DFT results

Q: What does r2SCAN meta-GGA give for an a-Si0.6La0.4O1.8/Si stack (remark: a learned potential made the glass; this method failed its lab check)?
A: The insulator density is 4.076 g/cm³ and the insulator's optical permittivity is 2.962.

Task: estimate the r2SCAN+rVV10 result for YPt2(111)/HfS2(0001) (remark: this method failed a lab check: work of separation).
Answer: work of separation 1.47 J/m²

Q: What does r2SCAN meta-GGA give for the a-ZrO2–crystalline PtRh interface, with 7 O/nm² at the interface (remark: a learned potential made the glass)?
A: The work function of the parted electrode is 6.475 eV and the unrelaxed work of separation is 1.985 J/m².

Task: estimate the r2SCAN+rVV10 result for Os(0001)/anatase-structured TiO2(101).
Answer: spacing 1.82 Å

Q: What does r2SCAN+rVV10 give for GaP(110)/AgGaS2(110)?
A: The work of separation is 0.81 J/m², the shortest distance across is 2.19 Å and the interface dipole is -0.18 eV.

Task: estimate the HSE06 hybrid DFT result for Te substituting for N at the TiN(111)/GaN(10-10) interface (at a coverage of 3.03 × 10¹⁴ atoms cm⁻²) (remark: a lone dopant may differ; an idealized interface; the same calculation in r2SCAN failed its lab check on Si and Ge).
Answer: electron barrier 0.56 eV and hole barrier 2.64 eV

Q: What does r2SCAN meta-GGA give for AlSb (aluminum antimonide) (space group No. 216) (remark: a coarse k-mesh leaves it low)?
A: The electronic permittivity is 9.9.
Measurements on it find an electronic permittivity of 10.2 (optical dielectric constant).

Task: estimate the r2SCAN+rVV10 result for CoPt(001)/Cu2CdSnTe4(001).
Answer: shortest distance across 2.48 Å and interface dipole -0.27 eV

Task: estimate the r2SCAN+rVV10 result for monolayer GaSe on RuAl(110).
Answer: unrelaxed work of separation 0.980 J/m², spacing 2.537 Å, work function of the contact 4.866 eV and change of vacuum level on adding the sheet -0.558 eV

Task: estimate the r2SCAN+rVV10 result for ML SnS2 supported on Ru(10-11) (remark: the sheet didn't stay whole).
Answer: unrelaxed work of separation 7.332 J/m², spacing 1.472 Å, work function of the contact 5.062 eV and change of vacuum level on adding the sheet 0.817 eV

Q: What does r2SCAN+rVV10 with HSE06 band edges give for P4/nmm SnO(001) on Ia-3 Mg3P2(100)?
A: The valence offset (film less substrate) is 1.69 eV and the conduction offset (film less substrate) is -0.30 eV.

Q: What does r2SCAN meta-GGA give for O in place of N at the interface of TiN(111) on GaN(10-10) (3.03×10¹⁴ per cm²) (remark: the contact is strongly strained; the reference site may not be converged; a lone dopant may differ; an idealized interface; this method failed its lab check on Si and Ge)?
A: The segregation energy (from the interior of GaN) is -2.71 eV, the segregation energy (from the interior of TiN) is -1.68 eV and the partition energy (inside TiN less inside GaN) is -1.02 eV.

Task: estimate the r2SCAN+rVV10 result for ML WSSe (S side down) supported on Nb(110).
Answer: unrelaxed work of separation 1.685 J/m², spacing 2.253 Å, work function of the contact 4.728 eV and change of vacuum level on adding the sheet -0.830 eV

Q: What does r2SCAN meta-GGA give for Si(110)/NiSi2(110) heterointerface with Ge atoms occupying Si sites (at a coverage of 0.8 × 10¹⁴ atoms cm⁻²) (remark: an idealized interface; this method failed its lab check)?
A: The segregation energy (from the interior of Si) is -0.02 eV, the segregation energy (from the interior of NiSi2) is -0.45 eV and the shift of the electron barrier (doped less clean) is 0.00 eV.

Task: estimate the r2SCAN+rVV10 with HSE06 band edges result for the trigonal GeO2(10-10)/ZnGa2O4(111) interface.
Answer: valence offset (film less substrate) -1.37 eV and conduction offset (film less substrate) -0.35 eV

Q: What does r2SCAN+rVV10 give for Cmce LaOS(110) on Immm Sr2PdO3(001)?
A: The work of separation is 0.83 J/m², the shortest distance across is 2.31 Å and the interface dipole is 0.68 eV.

Q: What does dielectric-dependent PBE0 give for an a-Hf0.6Ga0.4O1.54N0.17/GaN stack (remark: a learned potential made the glass)?
A: The calculated insulator gap is 5.040 eV.

Q: What does r2SCAN+rVV10 give for PtSn2(110)/PbSe(100)?
A: The shortest distance across is 2.92 Å and the interface dipole is 0.11 eV.

Q: What does a dielectric-dependent hybrid + spin-orbit coupling give for PbTiO3/Ba0.5Sr0.5TiO3 on NdGaO3(001)?
A: The hole barrier from the first layer into the second is 0.994 eV, the calculated first layer's gap is 2.313 eV and the calculated second layer's gap is 3.298 eV.

Q: What does r2SCAN+rVV10 with HSE06 band edges give for the Zn2SnO4(001) [spinel (100)]/MnO(100) interface?
A: The valence offset (film less substrate) is -1.07 eV and the conduction offset (film less substrate) is -1.26 eV.

Q: What does r2SCAN meta-GGA give for the a-HfO2–largely disordered Sc interface, with 4.5 O/nm² at the interface (remark: a learned potential made the glass)?
A: The work function of the parted electrode is 3.214 eV.

Q: What does r2SCAN+rVV10 give for Pm-3m TbZn(110) on Fd-3m La2Zr2O7(110) (remark: this method failed a lab check: work of separation)?
A: The work of separation is 1.07 J/m².

Task: estimate the r2SCAN+rVV10 result for Pnma MoO3(100) on I-42d MgGeP2(110).
Answer: work of separation 0.58 J/m², shortest distance across 1.87 Å and interface dipole 1.81 eV

Q: What does r2SCAN+rVV10 give for Nd2O2Te(102)/Sm2O2S(01-11)?
A: The work of separation is 0.90 J/m², the shortest distance across is 2.38 Å and the interface dipole is -0.26 eV.

Q: What does r2SCAN meta-GGA give for Si(100) contacted by YSe?
A: The interface energy is 0.46 J/m².

Task: estimate the r2SCAN with HSE06 band edges result for Ni2Si on 4H-SiC(0001) (remark: this method failed its lab check).
Answer: electron barrier 1.53 eV and hole barrier 1.61 eV
Experiment gives Ni2Si on SiC (4H) a Schottky barrier for electrons of 1.6 eV (film, (0001) face, n-type, silicide formed from Ni at 700 C, I-V) and a Schottky barrier for holes of 0.75 eV (1e+20 carriers per cm³, annealed ohmic contact, Al-implanted p-type (Al concentration given), thermionic field emission fit, contact resistivity vs temperature).

Task: estimate the r2SCAN+rVV10 result for WO3(001)/AgYTe2(001).
Answer: work of separation 0.90 J/m², shortest distance across 2.37 Å and interface dipole 1.91 eV

Q: What does r2SCAN meta-GGA give for CuAl on Ge(110)?
A: The interface energy is 1.03 J/m².

Task: estimate the r2SCAN+rVV10 with HSE06 band edges result for the NdSF(001)/FeSi(100) interface (remark: 4f levels left out).
Answer: valence offset (film less substrate) -1.34 eV and conduction offset (film less substrate) -0.74 eV

Q: What does r2SCAN+rVV10 with HSE06 band edges give for a film of Au(111) on ScNbO4(010) (remark: this method failed a lab check: a barrier's change between two metals on one substrate)?
A: The electron barrier is 1.75 eV and the hole barrier is 3.38 eV.

Task: estimate the r2SCAN with HSE06 band edges result for TiSi on InP(110) (remark: this method failed a lab check: a barrier's change between two contacts on one III–V crystal; this method failed a lab check: a barrier's change between two nitrides or other such compounds on Si or Ge).
Answer: electron barrier 0.21 eV and hole barrier 1.13 eV

Task: estimate the r2SCAN+rVV10 result for Ga(010) on N-ended TaN(11−21) (ε-TaN structure).
Answer: work of separation 1.92 J/m², work of adhesion (at most twice the metal's surface energy) 1.92 J/m², contact angle 63 degrees and spacing 1.33 Å